Simulation summary

| Compound | Space group | Theory | Result |
|---|---|---|---|
| Li3AcN2 | Ia-3 | r2SCAN meta-GGA | ρ 5.43 g/cc; ΔE vs. competing phases 12 meV atom⁻¹; cohesive energy E_c 3.69 eV atom⁻¹ |
| Sr3GeI2 | C2/m | r²SCAN+rVV10 | K_0 24 GPa |
| HfGeO4 | P1, no. 1 | r2SCAN meta-GGA | formation energy per atom -2.79 eV atom⁻¹ |
| Ta4B4Sb | Immm, no. 71 | r2SCAN meta-GGA | formation energy per atom -0.68 eV atom⁻¹ |